{"formula": "BaLaAuO3", "sg": "Cmcm", "xc": "r2SCAN", "avg. Bader vol. (Ba) [Å3]": 27.5, "avg. Bader vol. (La) [Å3]": 18.9, "avg. Bader vol. (Au) [Å3]": 26.6, "avg. Bader vol. (O) [Å3]": 16.5}
{"formula": "monoclinic BaHf2O5", "sg": "C2/m", "xc": "r2SCAN", "bulk/shear modulus ratio": 2.17, "longitudinal sound velocity [km s⁻¹]": 5.15, "transverse sound velocity [km s⁻¹]": 2.75, "mean acoustic wave velocity [km s⁻¹]": 3.07, "characteristic Debye temperature Θ [K]": 372, "minimum lattice contribution to the thermal conductivity [W m-1 K-1]": 0.98}
{"formula": "BaCuTaS4", "sg": "P21/m", "xc": "r²SCAN+rVV10", "avg. Bader vol. (Ba) [Å3]": 27.9, "avg. Bader vol. (Cu) [Å3]": 13.3, "avg. Bader vol. (Ta) [Å3]": 13.9, "avg. Bader vol. (S) [Å3]": 29.0}
{"formula": "tetragonal La5CdSi2", "sg": "I4/mcm", "xc": "r2SCAN", "worst-axis ρ0λ [×10⁻¹⁶ Ω m²]": 34.0}
{"formula": "BaPd2PtAs2", "sg": "I4/mmm", "xc": "r2SCAN", "unscreened Drude plasma energy [eV]": 4.57, "minimum Drude plasma frequency over polarization directions [eV]": 3.67, "lowest plasmon frequency [eV]": 10.54, "solar absorptance of an opaque sample [%]": 52, "visible light transmittance of a 10 nm film [%]": 50, "spectral width of the indefinite-permittivity range [eV]": 0.00}
{"formula": "orthorhombic dibarium ferrite (Ba2Fe2O5)", "sg": "Imma", "xc": "r²SCAN+U", "incompressibility [GPa]": 113}
{"formula": "tetragonal VMo4Cr", "sg": "P4/mmm", "xc": "r2SCAN", "main component Vzz of the EFG tensor at V [×10²¹ V/m²]": 0.26, "EFG asymmetry (V)": 0.00, "absolute value of eQV_zz/h at the vanadium nucleus [MHz]": 0.326, "highest ν_NQR(V) [MHz]": 0.070, "main component Vzz of the EFG tensor at Cr [×10²¹ V/m²]": -1.36, "EFG asymmetry (Cr)": 0.00}
{"formula": "Rb2Mg(SeO4)2·6H2O", "sg": "P21/c", "xc": "r2SCAN", "dNN(H–O) [Å]": 0.98, "dNN(Se–O) [Å]": 1.64, "dNN(Mg–O) [Å]": 2.03, "dNN(Rb–O) [Å]": 2.88}
{"formula": "orthorhombic Ca2Zn5Sn", "sg": "Cmcm", "xc": "r2SCAN", "abs. cross section per particle volume (small sphere in water, 400–700 nm) [μm²/μm³]": 19, "abs. cross section per particle volume (small sphere in water, 700–1350 nm) [μm²/μm³]": 5.3}
{"formula": "C8H7F3O", "sg": "P212121", "xc": "r²SCAN+rVV10", "dNN(H–O) [Å]": 0.98, "dNN(C–H) [Å]": 1.08, "dNN(C–F) [Å]": 1.34, "first-neighbor distance r(C–C) [Å]": 1.39}
{"formula": "orthorhombic Bi2MnRhO8", "sg": "Cmmm", "xc": "r2SCAN", "avg. Bader vol. (Bi) [Å3]": 13.5, "avg. Bader vol. (Mn) [Å3]": 7.3, "avg. Bader vol. (Rh) [Å3]": 12.3, "avg. Bader vol. (O) [Å3]": 12.4}
{"formula": "tetragonal La2AgAu3Si4", "sg": "P-4m2", "xc": "r2SCAN", "calculated band gap with SOC [eV]": 0.00}
{"formula": "hexagonal LaYMg14", "sg": "P-6m2", "xc": "r2SCAN", "main component Vzz of the EFG tensor at La [×10²¹ V/m²]": 4.74, "EFG asymmetry (La)": 0.00, "absolute value of eQV_zz/h at the lanthanum nucleus [MHz]": 23.6, "highest ν_NQR(La) [MHz]": 5.06, "main component Vzz of the EFG tensor at Y [×10²¹ V/m²]": 3.50, "EFG asymmetry (Y)": 0.00}
{"formula": "monoclinic Ca2CoPoO6", "sg": "P21/c", "xc": "r²SCAN+U", "Co 3d PDOS per atom integrated over occupied states": 7.1, "centroid of the occupied Co 3d PDOS (E_VBM = 0) [eV]": -2.67, "Po 6p PDOS per atom integrated over occupied states": 1.3, "centroid of the occupied Po 6p PDOS (E_VBM = 0) [eV]": -5.35, "O 2p PDOS per atom integrated over occupied states": 5.2, "centroid of the occupied O 2p PDOS (E_VBM = 0) [eV]": -2.58}
{"formula": "Mg2Mn3O8", "sg": "C2/m", "xc": "r²SCAN+U", "incompressibility [GPa]": 140}
{"formula": "hexagonal W3MoTe2Se6", "sg": "P-6m2", "xc": "r²SCAN+rVV10 shifted to the HSE06 gap", "n⊥c (λ = 589 nm)": 4.47, "nc(589 nm)": 3.46}
{"formula": "Cu2ZnSiS4", "sg": "Pmn21", "xc": "HSE06", "calculated direct gap Eg^dir [eV]": 2.67, "calculated band gap with SOC [eV]": 2.67, "observed": "smallest direct gap 3.32 eV (wurtz-stannite, 300 K), band gap 3.25 eV (orthorhombic, wurtzite-derived)"}
{"formula": "Ga3O3(AsO4)", "sg": "R3m", "xc": "r2SCAN", "conduction-band effective mass [m_0]": 0.31}
{"formula": "TaVRu", "sg": "P4/nmm", "xc": "r2SCAN", "worst-axis ρ0λ [×10⁻¹⁶ Ω m²]": 23.3, "charge-current spin polarization Pj [%]": -8}
{"formula": "FeNb3Se6", "sg": "P6322", "xc": "r2SCAN", "cell volume per atom [Å3/atom]": 20.4}
{"formula": "tetragonal Ca2PtAu3Sn4", "sg": "P-4m2", "xc": "r2SCAN", "Ca 3d partial density of states at the Fermi level per eV per Ca atom": 0.35, "Pt 5d partial density of states at the Fermi level per eV per Pt atom": 0.40, "Au 5d partial density of states at the Fermi level per eV per Au atom": 0.10, "Sn 5s partial density of states at the Fermi level per eV per Sn atom": 0.082, "Sn 5p partial density of states at the Fermi level per eV per Sn atom": 0.49}
{"formula": "orthorhombic Sm2GaSbO7", "sg": "Imma", "xc": "r2SCAN", "cell volume per atom [Å3/atom]": 12.5}
{"formula": "tetragonal La2YTe4", "sg": "I-42d", "xc": "r²SCAN+rVV10", "cell volume per atom [Å3/atom]": 31.0}
{"formula": "orthorhombic Rb2AuBr", "sg": "Cmcm", "xc": "r²SCAN+SOC", "valence-band spin splitting [meV]": 0.00, "valence-band linear Rashba/Dresselhaus spin-splitting coefficient [eV Å]": 0.00, "CB spin splitting [meV]": 0.00, "spin-splitting parameter α of the conduction band [eV Å]": 0.00}